Simulation summary

According to TASK, C on Si's site near the interface of SiO2 on 4H-SiC(1-100) (0.3 Å into the amorphous SiO2 from interface 1, at a site bonded to 1 C + 3 O) (remark: one site in one model; includes a wider rearrangement of the stack; involves a charge that breaks a bond of the interface's own; the same calculation in HSE06 missed its lab check) has an effective correlation energy U (charge -1) of -1.20 eV.